Simulation summary

Q: What does PW91 give for rock salt InN?
A: The average DOS within approximately ±0.2 eV of the Fermi level is 0.031 states/eV per atom.

Task: estimate the DFT (PBEsol) result for the (001) facet of BFe (Pnma) (5.9 Å thick).
Answer: mean NN distance 1.889 Å, film thickness (nucleus to nucleus) 4.884 Å and shortest nearest-neighbor distance 1.678 Å

Task: estimate the DFT (PBEsol) result for the (110) facet of CuMg (P4mm) (4.4 Å thick).
Answer: surface energy γ 1.0 J m⁻²

Q: What does DFT (PBEsol) give for the (100) facet of GeNiPtSi (Pmn21) (7.0 Å thick)?
A: The average DOS within approximately ±0.2 eV of the Fermi level is 0.464 states/eV per atom.

Task: estimate the DFT (PBEsol) result for the (001) surface of RuAl (P213) (7.1 Å film).
Answer: average DOS within approximately ±0.2 eV of the Fermi level 0.878 states/eV per atom

Q: What does PET-MAD-S 1.6 (machine-learned potential) give for S2V (P-3m1) (remark: doubtful: it includes the strain energy of another functional's geometry)?
A: The formation enthalpy is -1.0 eV atom⁻¹.

Q: What does DFT (PBEsol) give for a nanosheet of Se5Sn3Te?
A: The hole conductivity effective mass (directional harmonic mean) is 0.370 m_0.

Q: What does MACE-MPA-0 (machine-learned potential) give for P incorporated on the Se sublattice (site 2 of 3) in MoSSe3Ta (P3m1) (1 out of 12) (remark: doubtful: it includes the strain energy of another functional's geometry)?
A: The substitutional energy is 1.3 eV.